[HSE] MnYGeO₅ [P1̄, triclinic], neutral manganese monovacancy (site 1 of 2), 32-atom supercell, referenced to the pure elements (remark: doubtful: it includes the strain energy of another functional's geometry): ΔEf = 8.4 eV
[GGA-PBEsol] InZnFe₆N₂ [Fm3̄m, cubic], neutral carbon at an interstitial site, 40-atom supercell, referenced to the pure elements: ΔEf = 2.3 eV
[HSE] YbSi₃ [I4/mmm, tetragonal], neutral ytterbium monovacancy (12-fold site), supercell size: 64 atoms, chemical potential limit: Yb-rich (remark: doubtful: it includes the strain energy of another functional's geometry): ΔEf = 2.7 eV
[r2SCAN+rVV10+SOC] Sn3Ge7Si6 [R3m], neutral Ge interstitial, 48-atom cell, from the pure elements (remark: doubtful: it includes the strain energy of another functional's geometry): ΔEf = 3.0 eV
[SevenNet-0 (machine-learned potential)] SnVS₄ [P2/c, monoclinic], neutral sulfur monovacancy (next to 2 Sn and 1 V), 24-atom supercell, referenced to the pure elements (remark: doubtful: it includes the strain energy of another functional's geometry): ΔEf = 0.5 eV
[WC] ZnLu₂O₄ [C2/m, monoclinic], neutral oxygen monovacancy (site 2 of 4), 28-atom supercell, referenced to the pure elements (remark: doubtful: it includes the strain energy of another functional's geometry): ΔEf = 5.2 eV
[r²SCAN] Al₃Ga₄As₇ [Imm2, orthorhombic], neutral aluminum antisite on the gallium site (site 1 of 4), 28-atom supercell, referenced to the pure elements (remark: doubtful: it includes the strain energy of another functional's geometry): ΔEf = -0.4 eV
[GGA-PBEsol] Ni₅As₂ [C2/c, monoclinic], neutral nickel monovacancy (11-fold site), supercell size: 28 atoms, chemical potential limit: Ni-rich: ΔEf = 0.1 eV
[SevenNet-0 (machine-learned potential)] LaTiGe3 [P63/mmc], neutral B interstitial, 30-atom cell, from the pure elements: ΔEf = 1.9 eV
[SevenNet-0 (machine-learned potential)] SnTi₄N₂O [P6̄m2, hexagonal], neutral nitrogen interstitial, 32-atom supercell, referenced to the pure elements: ΔEf = 0.3 eV
[vdW-DF2] Al₃B₅N₅P₃ [Cm, monoclinic], neutral aluminum monovacancy (site 3 of 3), 32-atom supercell, referenced to the pure elements (remark: doubtful: it includes the strain energy of another functional's geometry): ΔEf = 4.9 eV
[N12] Mn₂Sr₂BaSi₄O₁₄ [C2, monoclinic], neutral silicon monovacancy (site 1 of 2), 46-atom supercell, referenced to the pure elements (remark: doubtful: it includes the strain energy of another functional's geometry): ΔEf = 8.6 eV
[PET-OMat-S (machine-learned potential)] Ti3Mo2Cu [P4/mmm], neutral Ti vacancy (next to 8 Mo and 6 Ti), 24-atom cell, from the pure elements: ΔEf = 4.2 eV
[HSE] Pt₄SSe₅Te₂ [P1, triclinic], neutral platinum monovacancy (site 1 of 4), 24-atom supercell, referenced to the pure elements (remark: doubtful: it includes the strain energy of another functional's geometry): ΔEf = 3.1 eV
[HSE] Ni₃Fr₂S₄ [Fmmm, orthorhombic], neutral nickel monovacancy (site 1 of 2), 36-atom supercell, referenced to the pure elements (remark: doubtful: it includes the strain energy of another functional's geometry): ΔEf = 3.7 eV
[GGA-PBEsol] Ni₆FeGe [P4/mmm, tetragonal], neutral nickel antisite on the germanium site, 32-atom supercell, referenced to the pure elements: ΔEf = 1.4 eV